{"compound": "amorphous silicon-nitrogen-oxygen (40 at.% Si, 40 at.% N and 20 at.% O)", "system": "Cl_i", "method": "HSE06", "remark": "this method failed its lab check in oxides; a learned potential made the glass", "CTL standard deviation across sites, (+1/0), relative to E_VBM [eV]": 0.79, "CTL standard deviation across sites, (0/-1), relative to E_VBM [eV]": 0.59, "CTL standard deviation across sites, (+1/-1), relative to E_VBM [eV]": 0.58}
{"compound": "amorphous tantalum-oxygen (28.6 at.% Ta and 71.4 at.% O)", "system": "V_O", "method": "HSE06", "remark": "this method failed its lab check; a learned potential made the glass", "CTL standard deviation across sites, (0/-2), relative to E_VBM [eV]": 0.12}
{"compound": "amorphous scandium-oxygen (40 at.% Sc and 60 at.% O)", "system": "Nb_Sc", "method": "HSE06", "remark": "this method failed its lab check; a learned potential made the glass", "CTL standard deviation across sites, (+2/+1), relative to E_VBM [eV]": 0.13, "CTL standard deviation across sites, (+1/0), relative to E_VBM [eV]": 0.14, "CTL standard deviation across sites, (0/-1), relative to E_VBM [eV]": 0.13}
{"compound": "amorphous lanthanum-oxygen (40 at.% La and 60 at.% O)", "system": "Mo_La", "method": "HSE06", "remark": "this method failed its lab check; a learned potential made the glass", "CTL standard deviation across sites, (+3/+2), relative to E_VBM [eV]": 0.14, "CTL standard deviation across sites, (+2/+1), relative to E_VBM [eV]": 0.12, "CTL standard deviation across sites, (+1/0), relative to E_VBM [eV]": 0.23, "CTL standard deviation across sites, (0/-1), relative to E_VBM [eV]": 0.43, "CTL standard deviation across sites, (+1/-1), relative to E_VBM [eV]": 0.18}
{"compound": "amorphous lanthanum-silicon-oxygen (18.2 at.% La, 18.2 at.% Si and 63.6 at.% O)", "system": "C_Si", "method": "HSE06", "remark": "this method failed its lab check; a learned potential made the glass", "CTL standard deviation across sites, (0/-1), relative to E_VBM [eV]": 0.54, "CTL standard deviation across sites, (-1/-2), relative to E_VBM [eV]": 0.43, "CTL standard deviation across sites, (0/-2), relative to E_VBM [eV]": 0.42}
{"compound": "amorphous indium-gallium-zinc-oxygen (14.3 at.% In, 14.3 at.% Ga, 14.3 at.% Zn and 57.1 at.% O)", "system": "Ta_In", "method": "HSE06", "remark": "this method failed its lab check; a learned potential made the glass; often metastable; the carrier often lies away from the defect", "CTL standard deviation across sites, (+2/0), relative to E_VBM [eV]": 0.20}
{"compound": "amorphous zirconium-aluminum-oxygen (18.2 at.% Zr, 18.2 at.% Al and 63.6 at.% O)", "system": "Si_O", "method": "HSE06", "remark": "this method failed its lab check; a learned potential made the glass", "CTL standard deviation across sites, (+2/+1), relative to E_VBM [eV]": 0.27, "CTL standard deviation across sites, (+1/0), relative to E_VBM [eV]": 0.36, "CTL standard deviation across sites, (0/-1), relative to E_VBM [eV]": 0.10, "CTL standard deviation across sites, (-1/-2), relative to E_VBM [eV]": 0.76, "CTL standard deviation across sites, (+2/0), relative to E_VBM [eV]": 0.21, "CTL standard deviation across sites, (0/-2), relative to E_VBM [eV]": 0.43}
{"compound": "amorphous yttrium-oxygen (40 at.% Y and 60 at.% O)", "system": "Al_Y", "method": "HSE06", "remark": "this method failed its lab check; a learned potential made the glass; the carrier often lies away from the defect", "CTL standard deviation across sites, (+1/0), relative to E_VBM [eV]": 0.32, "CTL standard deviation across sites, (0/-1), relative to E_VBM [eV]": 0.23}